Calculated properties

Task: estimate the r2SCAN ΔSCF result for As on Si's site next to Cl on C's site in 4H-SiC in P63mc (4H polytype, charge +2, on the Si site with 4 C at 1.89 to 1.90 Å and the C site with 4 Si at 1.89 Å, atom: As with 3 C at 1.91 to 1.92 Å and 2 Si at 2.47 Å, part of the defect) (remark: such values missed their lab check).
Answer: As 3d core-level shift with respect to As_Si in the +1 charge state -1.36 eV, initial-state contribution to the As 3d core-level shift relative to substitutional As on the Si site in charge state +1 -1.21 eV and core-hole screening contribution to the As 3d binding-energy shift with respect to substitutional As_Si with charge +1 -0.15 eV

Q: What does HSE06 ΔSCF on r2SCAN geometries give for a Re substitutional on Ga in CuAu-I ordered In0.5Ga0.5As in P-4m2 (In and Ga in alternate (001) planes (the real alloy is mostly random), charge 0, atom: As with 1 Re at 2.40 Å, 1 Ga at 2.51 Å and 2 In at 2.65 Å, 2.4 Å from the defect) (remark: such values missed their lab check; one k-point can split like atoms by about 0.3 eV)?
A: The As 3d core-level shift relative to the perfect crystal is -0.07 eV.